First-principles data

Q: What does DFT-r2SCAN give for ScZrRuCo (P4mm, tetragonal)?
A: The softest optical mode frequency at q = 0 (negative if unstable) is 121.6 cm-1.